Computed values

When valence-band holes in WMo3Te2Se6 in P3m1 is calculated with r²SCAN with spin–orbit coupling (remark: The undoped crystal's own electrons and holes change the coefficient by 10 μV/K or more up to 10¹⁸ per cm³ at 600 K and up to 10²⁰ at 900 K, and the second set's often at heavier doping and lower temperature too. Those values, of which some even have their sign reversed, hang on the gap, and on giving electrons and holes the same relaxation time. r2SCAN usually makes a gap too narrow. HSE06 gives these bands a gap of 0.83 eV), the peak thermoelectric power factor per relaxation time at 300 K is 8.5 ×10¹⁰ W/(m K² s), the peak thermoelectric power factor per relaxation time at 600 K is 13 ×10¹⁰ W/(m K² s) and the peak thermoelectric power factor per relaxation time at 900 K is 17 ×10¹⁰ W/(m K² s). We ran r²SCAN+U on quadruple perovskite DyCu3Fe4O12 in Im-3 (at 600 K) and found that its lattice contribution to the thermal conductivity is 2.0 W/mK, its isotopically pure lattice thermal conductivity is 2.0 W/mK, its κ_L at 100 nm grain size is 1.8 W/mK, its lattice thermal diffusivity α_L is 0.51 mm²/s and its heat-capacity-weighted phonon–phonon linewidth in per cent of frequency is 6.7. When the 193Ir Mössbauer effect in Nb2VIr in P4_2/mmc is calculated with DFT-r2SCAN, the Mössbauer quadrupole splitting of iridium is -0.57 mm/s, the iridium electric field gradient (V_zz) is -3.65 ×10²¹ V/m² and the asymmetry parameter η of the Ir EFG tensor is 0.21. In experiments on CuN3 (I41/a), the band gap is 4.17 eV. We ran G0W0@HSE06 on α-copper(I) azide (on the r2SCAN structure) and found that its calculated E_g (direct) is 3.41 eV. We ran DFT-r2SCAN on GaPO3S in P1 (at 600 K) and found that its lattice contribution to the thermal conductivity is 4.4 W/mK, its isotopically pure lattice thermal conductivity is 4.4 W/mK, its κ_L at 100 nm grain size is 3.3 W/mK, its lattice thermal diffusivity α_L is 2.0 mm²/s and its heat-capacity-weighted phonon–phonon linewidth in per cent of frequency is 3.0. We ran DFT-r2SCAN on AlO0.6N0.6 on top of Ge (remark: a learned potential made the glass; this method failed its lab check) and found that its density of the insulating layer is 3.007 g/cm^3 and its insulator ε_∞ is 3.534. When Heusler Co2FeGe in Fm-3m is calculated with DFT-PBEsol, the intrinsic resistivity at 300 K is 8 uOhm cm. When Y2IrB10 in Pbam is calculated with DFT-r2SCAN, the iridium electric field gradient (V_zz) is -6.66 ×10²¹ V/m², the asymmetry parameter η of the Ir EFG tensor is 0.17, the modulus of the iridium nuclear quadrupole coupling e²Qq/h is 131 MHz and the highest pure quadrupole resonance frequency of iridium is 66.1 MHz.